1. ThFe4Sb12 (Im-3, #204): DD-r2SCANH with spin-orbit coupling E_g^dir − E_g (DD-r2SCANH) 0.26 eV
2. Cs2NdReN4 (Pmn2_1, #31): DD-r2SCANH (remark: 4f levels left out) E_g^dir − E_g (DD-r2SCANH) 0.00 eV
3. barium iodate (Fdd2, #43): DD-r2SCANH with spin-orbit coupling E_g^dir − E_g (DD-r2SCANH) 0.11 eV
4. Rb3MgTiBr9 (P3m1, #156): DD-r2SCANH with spin-orbit coupling E_g^dir − E_g (DD-r2SCANH) 0.02 eV